When the interface between RuAl (110) and YF3 (111) is calculated with r²SCAN+rVV10, the separation between the metal and substrate slabs is 1.93 angstrom.

When the interface between CoAl (110) and Sr-terminated SrHfO3 (010) is calculated with r²SCAN+rVV10, the separation between the metal and substrate slabs is 2.68 angstrom.

We ran r²SCAN+rVV10 on the interface between Ir (111) and YAlO3 (100) and found that its separation between the metal and substrate slabs is 2.11 angstrom.

We ran r²SCAN+rVV10 on the interface between K (110) and SrF2 (111) and found that its separation between the metal and substrate slabs is 2.68 angstrom.

We ran r²SCAN+rVV10 on Mo(110) on KBr(001) (rock salt structure) and found that its separation between the metal and substrate slabs is 2.44 angstrom.

When the interface between Co (0001) and Ta2O5 (100) is calculated with r²SCAN+rVV10, the separation between the metal and substrate slabs is 1.64 angstrom.

We ran r²SCAN+rVV10 on the interface between Nb (110) and LaAlO3 (11−20) and found that its separation between the metal and substrate slabs is 1.62 angstrom.

When the interface between TiN (001) and Ta2O5 (100) is calculated with r²SCAN+rVV10, the separation between the metal and substrate slabs is 2.07 angstrom.

We ran r²SCAN+rVV10 on the interface between Mo (110) and SrO (001) and found that its separation between the metal and substrate slabs is 2.44 angstrom.

We ran r²SCAN+rVV10 on the interface between Sb (0001) and ZnO (11−20) and found that its separation between the metal and substrate slabs is 2.34 angstrom.

We ran r²SCAN+rVV10 on the interface between Ta (110) and anatase-structured TiO2 (001) and found that its separation between the metal and substrate slabs is 1.17 angstrom.

We ran r²SCAN+rVV10 on Ni(001) on BeAl2O4(100) (olivine structure) and found that its separation between the metal and substrate slabs is 1.66 angstrom.

We ran r²SCAN+rVV10 on Cu(111) on LiGaO2(100) (β-NaFeO2 structure) and found that its separation between the metal and substrate slabs is 2.04 angstrom.

We ran r²SCAN+rVV10 on the interface between Al3Sc (111) and LaOBr (001) and found that its separation between the metal and substrate slabs is 3.09 angstrom.

We ran r²SCAN+rVV10 on the interface between Ag (111) and Sr-terminated SrHfO3 (101) and found that its separation between the metal and substrate slabs is 2.61 angstrom.

We ran r²SCAN+rVV10 on the interface between Pd (111) and Y2SiO5 (001) and found that its separation between the metal and substrate slabs is 2.16 angstrom.